First-principles data

DFT (r2SCAN) predicts that Mn substituting for Si at the coincidence interface of tetragonal MoSi2(110) with Ta-terminated WC-type TaN(0001) (one solute atom per 0.71 nm², matched at 4:9 surface cells, rotated by 0.1°, TaN strained by 2.8% and 2.5%) (remark: not checked against measurements; an idealized interface, with no sites tried inside the TaN; the host has moments that may be an artifact; the conductor would break within itself first) has an energy change on moving a substitutional solute atom from bulk MoSi2 to the TaN fracture surface of -0.46 eV.